DFT results

Compound & Case & Functional & ΔE$_{mix}$ vs. isostructural 2D W$_2$MoS$_4$Se$_2$ and 2D W$_2$MoTe$_4$Se$_2$ [meV per atom] \\
\hline
W2MoTe2S2Se2 & sheet & PET-MAD-S 1.6+D3(BJ) (machine-learned potential) & 1.626 \\